Simulation summary

a-SiO2 slab with 4.1 surface OH per nm², reaction OH* + pyrrole → NC4H4* + H2O, slab cell with a surface area of 1.45 nm²
functional: optB88-vdW//r2SCAN+rVV10
remark: r2SCAN+rVV10 missed its lab check on barriers; an approximate top, which may be no true saddle; one patch of a glass that a learned potential made; the slab has a lower form
apparent barrier (transition state vs. separated reactants): 0.69 eV